r2SCAN+rVV10//rev-vdW-DF2 run on the reaction Rh(acac)3(g) + 12 O2(g) → Rh(s) + 15 CO2(g) + 21/2 H2(g), acac: acetylacetonate (remark: this method missed its lab check, putting depositions too far uphill) finished: electronic energy of reaction = -43.39 eV, thermodynamic driving force as ΔG of reaction at 200 °C, each gas at 1 bar = -52.41 eV, thermodynamic driving force as ΔG of reaction at 300 °C, each gas at 1 bar = -53.91 eV, thermodynamic driving force as ΔG of reaction at 400 °C, each gas at 1 bar = -55.45 eV
rev-vdW-DF2 run on reaction MoBr₄(g) + 4/3 NH₃(g) → Mo(s) + 2/3 N₂(g) + 4 HBr(g) (remark: this method missed its lab check, putting depositions too far uphill) finished: electronic energy of reaction = 1.94 eV, thermodynamic driving force as ΔG of reaction at 200 °C, each gas at 1 bar = 0.16 eV, thermodynamic driving force as ΔG of reaction at 300 °C, each gas at 1 bar = -0.12 eV, thermodynamic driving force as ΔG of reaction at 400 °C, each gas at 1 bar = -0.40 eV
rev-vdW-DF2 run on reaction Ru(Me-amd)2(CO)2(g) + 8 O3(g) → Ru(s) + 4 CO2(g) + 4 HCN(g) + 2 CO(g) + 7 H2(g) + 8 O2(g), Me-amd: N,N'-dimethylacetamidinate (remark: this method missed its lab check, putting depositions too far uphill) finished: electronic energy of reaction = -16.77 eV, thermodynamic driving force as ΔG of reaction at 200 °C, each gas at 1 bar = -28.90 eV, thermodynamic driving force as ΔG of reaction at 300 °C, each gas at 1 bar = -31.07 eV, thermodynamic driving force as ΔG of reaction at 400 °C, each gas at 1 bar = -33.24 eV
r2SCAN+rVV10//rev-vdW-DF2 run on reaction IrCl(CO)3(g) + 1/2 H2(g) → Ir(s) + 3 CO(g) + HCl(g) (remark: this method missed its lab check, putting depositions too far uphill) finished: electronic energy of reaction = 2.02 eV, thermodynamic driving force as ΔG of reaction at 200 °C, each gas at 1 bar = 0.24 eV, thermodynamic driving force as ΔG of reaction at 300 °C, each gas at 1 bar = -0.10 eV, thermodynamic driving force as ΔG of reaction at 400 °C, each gas at 1 bar = -0.43 eV